When MoPt3 (No. 221) is calculated with AM05, the density of states within about 0.2 eV of the Fermi energy is 1.273 states/eV per atom, the mean magnitude of the group velocity on the Fermi surface is 2.909 10⁵ m/s, the spin polarisation in the vicinity of the Fermi level is 6.03 % and the maximum site-projected spin moment is 1.035 μB.
We ran SevenNet-0 (machine-learned potential) on ordered Ba0.5Sr0.5Ga2 (No. 10) and found that its heat of formation is -0.5 eV per atom.
When cubic K3AlF6 (started as Immm) is calculated with DSH, the calculated E_g (direct) is 12.89 eV.
When Au2CuSn (No. 160) is calculated with HSE (remark: without LO-TO splitting), the highest optical phonon frequency at Γ is 170 cm-1.
When C6H15Cl3CuN2O (No. 33) (at 1 GPa) is calculated with rVV10 (remark: without LO-TO splitting), the highest optical phonon frequency at Γ is 3227 cm-1.
We ran HSE03 on TiZnCd2 (No. 123) and found that its calculated band-gap energy is 0.0 eV.
We ran GGA-PBEsol on VNb3Mo3Al (No. 146) and found that its cell volume per atom is 16 Å^3/atom.
We ran GGA-PBEsol on Ba2LaIrO6 (No. 12) and found that its heat of formation is -2.4 eV per atom.
We ran GGA-PBEsol on CoIr2In3 (No. 164) and found that its net spin moment is 0.1 μ_B/atom.
When NbV5 (No. 164) is calculated with r²SCAN, the cell volume per atom is 14 Å^3/atom.
When MoPt2 (No. 71) (-2% biaxial strain in the (010) plane) is calculated with SevenNet-l3i5 (machine-learned potential), the energy difference ΔE with respect to the unstrained lattice is 9.713 meV/atom and the average in-plane stress (tensile positive) is -5.233 GPa.
When Nb3VCrN5 (R3m) is calculated with r²SCAN, the net spin moment is 0.4 μ_B/atom.